Calculated properties

1. Mo diffusion along the coincidence interface of Ir(111) with Si-terminated 3C-SiC(111), matched at 4:3 surface cells, rotated by 30°, SiC strained by 1.9% and 1.9%: RPBE (remark: the same calculation in r2SCAN missed its lab check; an idealized interface) E_seg relative to the most stable bulk Ir site (negative = bound) -0.05 eV